Computed values

## the gas-phase reaction Sc(OiPr)3 → ScH(OiPr)2 + Me2CO
CCSD(T)//PBE0-D3(BJ) results
remark: not checked against measurements
reaction enthalpy at 298 K: 237.6 kJ/mol

## amorphous HfO2 with 6.7 OH per nm², bis(ethylcyclopentadienyl)ruthenium adsorbed on a full inhibitor layer of 3-hexyne (bound by hexyne + H* → C6H11*; 2.5 per nm²), less one molecule per cell,, 1.19 nm² cell
HSE06-D3(BJ)//r2SCAN+rVV10 results
remark: not checked against measurements; crowded by its periodic images; one patch of a glass that a learned potential made
ΔE_ads for the molecularly adsorbed state (negative = stable): -1.13 eV

## θ-Al2O3 (space group C2/m), F migration by the vacancy mechanism, path: the lowest for long-range travel along one line, on O's site, paired with a vacancy of O, charge +3
hybrid DFT (HSE06) results
remark: the pair may not be bound; not checked against measurements
diffusion energy barrier: 1.89 eV

## gaseous tetraethoxozirconium (Zr(OEt)4), C atom (bonded to 3 H and C; one of 4 alike), isolated molecule
r2SCAN on r2SCAN+rVV10 geometries results
ground-state q_Bader(C): -0.01 e
C Bader charge (core-hole state, incl. hole charge): -1.11 e

## Cu2O(100) model of the Cu native oxide, with 5.6 bridging OH sites per nm², reaction Mo(C6H6)2 → C12H11Mo* + H* (by C-H scission), 1.43 nm² cell
r2SCAN+rVV10 results
Bader charge of the reacting Cu atom at the transition state: 0.46 e
Bader charge of the reacting O atom at the transition state: -1.20 e
Bader charge of the reacting C atom at the transition state: -0.43 e
Bader charge of the reacting H atom at the transition state: 0.45 e

## SiBr on Mo(110) with 14.3 preadsorbed Si atoms per nm², 1.12 nm² cell
RPBE//rev-vdW-DF2 results
remark: the same calculation in rev-vdW-DF2 missed its lab check on clean surfaces
energy of formation from SiH4(g), HBr(g) and H2(g): -0.83 eV
weakening of adsorption relative to the clean surface (positive if weaker): 1.26 eV

## 4H-SiC (space group P63mc), substitutional Be on the Si site, on the hexagonal site of Si, net spin 2 μB at charge 0 and 1 μB at charge -1
HSE06 + one-dimensional multiphonon theory results
remark: the spin is unsure; the carrier changes its orbital on the way; from an extrapolated curve; near or past the s-wave limit, so it only shows fast capture; such values missed their lab check badly, and real capture can be far faster
direct MPE hole capture cross section at 300 K (initial charge -1): 1.6e-12 cm²
direct MPE hole capture cross section at 150 K (initial charge -1): 3.2e-12 cm²
direct MPE hole capture cross section at 450 K (initial charge -1): 1e-12 cm²
hole trapping coefficient at 300 K via direct multiphonon emission, trap charge state -1 prior to capture: 1.5e-05 cm³/s
local Arrhenius activation energy of the cross-section for capturing a hole at charge -1, near 300 K: -0.03 eV

## gaseous Hf(C5H5)3, from the crystal with space group P63/m, 2 formula units per primitive cell
rev-vdW-DF2 results
magnitude of the molecular dipole: 0.05 D
average Hf–C bond length: 2.554 angstrom

## cyclo[CH2CH2CH2CH2CH2CH2] ring on Si-terminated MoSi2(112) (tetragonal phase)
rev-vdW-DF2 results
change in zero-point vibrational energy (ZPVE) upon adsorption: 0 eV
net QTAIM charge on the adsorbate: -0.05 e
work function change upon adsorption at one adsorbate per 1.24 nm²: -0.10 eV
maximum harmonic vibrational wavenumber of the adsorbate: 2956 1/cm

## gas-phase dissociative electron attachment e⁻ + Ge(NMe2)3 → Ge(NMe2)2 + NMe2⁻
r2SCAN-D4//ωB97X-D3(BJ) results
remark: not checked against measurements
thermodynamic energy threshold E_thr at 0 K: 0.64 eV

## tetragonal (P42/nmc) HfO2 with Gd on 3.12% of the cation sites and Ta on 3.12% of the cation sites, stress-free, one quasi-random Hf30GdTaO64 cell
DFT-PBEsol results
remark: the same calculation in r2SCAN+rVV10 missed its lab check
ΔE relative to the polar Pca2_1 phase: 65.5 meV per formula unit

## substitutional P at the W site 1.2 Å below the Si-terminated (112) surface of tetragonal WSi2, P relaxes off the site
r2SCAN+rVV10 on rescaled rev-vdW-DF2 geometries results
remark: the same calculation in rev-vdW-DF2 missed its lab check on pure metals
substitution energy of P for W (P referenced to gas-phase PH3 minus 3/2 H2, W to solid W): 1.81 eV
impurity segregation energy, E(this site) − E(same site type 5.1 Å deep): -2.60 eV

## the gas-phase reaction SnH2I2 → SnHI2 + H
PBE0-D3(BJ) results
enthalpy of bond dissociation at 298 K: 272.9 kJ/mol
reaction entropy at a temperature of 298 K and a pressure of 1 bar: 123 J/(mol K)

## gas-phase reaction Rh(allyl)3 + NH3 → Rh(allyl)2(NH2) + propene
ωB97M(2)//PBE0-D3(BJ) results
remark: not checked against measurements; the barrier from the reactants' complex may be much higher
single-step enthalpy of the transition state relative to separated reactants at 298 K: 156.2 kJ/mol

## adsorption of WF6 on bare hexagonal La2O3(0001), coverage 0.83 per nm², intact
RPBE-D3//r2SCAN+rVV10 results
remark: not checked against measurements; a bond of the surface opens
adsorbate binding energy Eb (more negative = stronger binding): -1.76 eV

## the reaction SiH2CH3* → SiHCH3* + H* on Si-terminated C54-TiSi2(111)
harmonic transition-state theory on r2SCAN+rVV10//rev-vdW-DF2 results
remark: the same calculation in rev-vdW-DF2 missed its lab check on barriers
log10(kf/s⁻¹) at 200 °C: 9.4
log10(kf/s⁻¹) at 300 °C: 9.9
log10(kf/s⁻¹) at 400 °C: 10.3
log₁₀(k_−1/s⁻¹), reverse step, per site with θ = 1 for each reacting adsorbate, T = 300 °C: 7.9